Computed values

Ru impurity in a Σ5(001) twist boundary of FCC Ir, substitutional at Ir site, 1.35 solute atoms/nm² / LAK + Landauer transport (remark: the same calculation in r2SCAN missed its lab check on pure metals' clean boundaries; may not be converged) / Δγ_GB (specific resistance change from the clean GB) 0.014 fΩ m² / RA product 0.638 fΩ m² / mean probability of electron backscattering at the interface 55.9 % / Landauer conductance divided by cross-sectional area 0.8775 ×10¹⁵ S/m²